Compound & Symmetry & System & Method & Remark & Result \\
\hline
Mg2Hg3Se5 & I-4m2 & - & r2SCAN & - & hole mass (harmonic mean over directions) 0.207 m_e; median energy of the optical transitions 4.159 eV \\
K2SrCd2Te4 & C2/m & (010) plane strained biaxially by -2.4%, remaining dimensions unchanged & PBEsol & doubtful & hole mass (harmonic mean over directions) 0.642 m_e \\
Cu3AgNb4O12 & P1 & pressurized to 5 GPa & r2SCAN & doubtful & hole mass (harmonic mean over directions) 2.493 m_e \\
YBiO4 & I41/amd & - & r2SCAN & doubtful & hole mass (harmonic mean over directions) 1.302 m_e \\
Sn6H14O5 & C2 & pressurized to 3 GPa & optB88-vdW & - & hole mass (harmonic mean over directions) 1.191 m_e \\
CsZnP & P-6m2 & under uniaxial strain of -2.4% in the [1-100] direction & mTASK & doubtful & hole mass (harmonic mean over directions) 0.276 m_e \\
GaBr2 & C2/m & at 6 GPa & LDA & - & hole mass (harmonic mean over directions) 0.514 m_e \\
karrooite (MgTi2O5) & Cmcm & - & r2SCAN & - & hole mass (harmonic mean over directions) 1.077 m_e \\
zirconium molybdate & P-3m1 & - & r²SCAN+D3(BJ) & - & hole mass (harmonic mean over directions) 2.840 m_e \\
K3Ba6SbAs2O3 & C2/m & - & HLE16 & - & hole mass (harmonic mean over directions) 0.507 m_e \\
Cd3BeTe4 & R3m & - & r2SCAN & - & hole mass (harmonic mean over directions) 0.254 m_e \\
Li8SnSiO8 & Amm2 & - & HSE06 & doubtful & hole mass (harmonic mean over directions) 2.158 m_e \\
CH7N7O4 & Pc & (001) plane strained biaxially by -3%, remaining dimensions unchanged & HISS & doubtful & hole mass (harmonic mean over directions) 3.418 m_e \\
WMoO6 & P3m1 & P3m1 configuration, 67% heteroatomic pairs & PBEsol & - & hole mass (harmonic mean over directions) 1.891 m_e; energy relative to the R3m order -0.302 meV/atom \\
CsBH2F2 & P1 & - & optB88-vdW & doubtful & hole mass (harmonic mean over directions) 9.113 m_e \\
Hg3Mg5S7Se & P3m1 & - & r2SCAN & - & hole mass (harmonic mean over directions) 0.424 m_e \\
ScZn3AlO6 & R3m & pressurized to 3 GPa & LDA & - & hole mass (harmonic mean over directions) 1.115 m_e \\
chalcopyrite MgSiP2 & I-42d & - & r2SCAN & - & hole mass (harmonic mean over directions) 0.370 m_e; median energy of the optical transitions 5.016 eV \\
As4GeS8 & F-43m & - & rSCAN & - & hole mass (harmonic mean over directions) 0.664 m_e; median energy of the optical transitions 3.775 eV \\
chromium diphosphide & P63/mmc & - & mBEEF & - & hole mass (harmonic mean over directions) 0.692 m_e \\
CsKLaBiS4 & P2/m & - & mBEEF & - & hole mass (harmonic mean over directions) 1.009 m_e \\
Rb3TaSe4 & I-43m & - & optB86b-vdW & - & hole mass (harmonic mean over directions) 1.268 m_e \\
WMo3Se8 & P-6m2 & (0001) biaxial strain, ε = -3% & LDA & - & hole mass (harmonic mean over directions) 0.649 m_e \\
C28H24N2O4S4 & P-1 & pressurized to 2 GPa & r²SCAN+D4 & doubtful & hole mass (harmonic mean over directions) 8.859 m_e \\
H4MnO2Cl2 & C2/m & under uniaxial strain of +3% in the [001] direction & PBEsol & not the ground state; doubtful & hole mass (harmonic mean over directions) 1.833 m_e \\
AgAlGeS4 & I-4 & +2% uniaxial strain along [001] & LDA & - & hole mass (harmonic mean over directions) 1.409 m_e; median energy of the optical transitions 5.464 eV; energy relative to the unstrained cell 0.753 meV/atom; uniaxial stress, positive in tension 0.603 GPa \\
Ca2WSeO8 & P2/c & under uniaxial strain of +2.25% in the [100] direction & PBEsol & - & hole mass (harmonic mean over directions) 2.237 m_e; energy relative to the unstrained cell 1.518 meV/atom; uniaxial stress, positive in tension 1.935 GPa \\
BaSrLi2P2 & P-3m1 & - & LDA & - & hole mass (harmonic mean over directions) 0.214 m_e; shear modulus (Hill average) 37.06 GPa; Young's modulus (Hill average) 89.20 GPa; elastic constant C11 107.0 GPa; elastic constant C12 21.23 GPa \\
MgZnO2 & P3m1 & under uniaxial strain of -1.5% in the [11-20] direction & PBEsol & doubtful & hole mass (harmonic mean over directions) 0.760 m_e \\
Mg3MoN4 & Pmn21 & (010) biaxial strain, ε = +1.5% & MS-B86bl & doubtful & hole mass (harmonic mean over directions) 1.760 m_e \\
La2PbZrO6 & R3 & - & PBEsol & doubtful & hole mass (harmonic mean over directions) 3.389 m_e \\
WInO4 & P-3m1 & - & vdW-DF & doubtful & hole mass (harmonic mean over directions) 3.106 m_e \\